{"compound": "CsAu(IO3)4", "space_group": "P1", "system": "wavelength: 1064", "method": "at 1064 nm, r2SCAN carried to HSE06's gap by Miller's rule", "largest effective nonlinear optical coefficient d_eff under phase matching at 1064 nm [pm/V]": 5.67, "NLO FOM d²/n³ (phase-matched, 1064 nm) [pm²/V²]": 4.53, "powder SHG coefficient at 1064 nm [pm/V]": 8.69, "d_max at 1064 nm for E(2ω) ∥ E(ω) [pm/V]": 15.52}
{"compound": "CsSb₃O₄I₂", "space_group": "P1, #1", "system": "wavelength: 1064", "method": "at 1064 nm, r2SCAN carried to HSE06's gap by Miller's rule", "largest effective nonlinear optical coefficient d_eff under phase matching at 1064 nm [pm/V]": 14.70, "NLO FOM d²/n³ (phase-matched, 1064 nm) [pm²/V²]": 20.92, "powder SHG coefficient at 1064 nm [pm/V]": 14.86, "d_max at 1064 nm for E(2ω) ∥ E(ω) [pm/V]": 23.73}
{"compound": "RbZnVO₄", "space_group": "P31c, #159", "system": "wavelength: 1064", "method": "at 1064 nm, r2SCAN carried to HSE06's gap by Miller's rule", "largest effective nonlinear optical coefficient d_eff under phase matching at 1064 nm [pm/V]": 0.00, "NLO FOM d²/n³ (phase-matched, 1064 nm) [pm²/V²]": 0.00, "powder SHG coefficient at 1064 nm [pm/V]": 2.76, "d_max at 1064 nm for E(2ω) ∥ E(ω) [pm/V]": 4.24}
{"compound": "CaZn(SCN)4", "space_group": "C2", "system": "wavelength: 1064", "method": "at 1064 nm, r2SCAN carried to HSE06's gap by Miller's rule", "largest effective nonlinear optical coefficient d_eff under phase matching at 1064 nm [pm/V]": 1.22, "NLO FOM d²/n³ (phase-matched, 1064 nm) [pm²/V²]": 0.32, "powder SHG coefficient at 1064 nm [pm/V]": 2.33, "d_max at 1064 nm for E(2ω) ∥ E(ω) [pm/V]": 3.61}
{"compound": "strontium tellurite", "space_group": "P1, #1", "system": "wavelength: 1064", "method": "at 1064 nm, r2SCAN carried to HSE06's gap by Miller's rule", "largest effective nonlinear optical coefficient d_eff under phase matching at 1064 nm [pm/V]": 1.13, "NLO FOM d²/n³ (phase-matched, 1064 nm) [pm²/V²]": 0.21, "powder SHG coefficient at 1064 nm [pm/V]": 2.34, "d_max at 1064 nm for E(2ω) ∥ E(ω) [pm/V]": 3.75}
{"compound": "Li4Sc2Si2O9", "space_group": "P1", "system": "wavelength: 1064", "method": "at 1064 nm, r2SCAN carried to HSE06's gap by Miller's rule", "largest effective nonlinear optical coefficient d_eff under phase matching at 1064 nm [pm/V]": 1.54, "NLO FOM d²/n³ (phase-matched, 1064 nm) [pm²/V²]": 0.54, "powder SHG coefficient at 1064 nm [pm/V]": 1.46, "d_max at 1064 nm for E(2ω) ∥ E(ω) [pm/V]": 2.14}